First-principles data

When LaZnSn in P-6m2 (compare: structure) is calculated with LDA against the same structure, the LDA energy above the lower-energy polymorph in the trial report is 32 meV per atom.

When pyrochlore yttrium dititanate (compare: structure) is calculated with LDA against the same structure, the LDA energy above the lower-energy polymorph in the trial report is 16 meV per atom.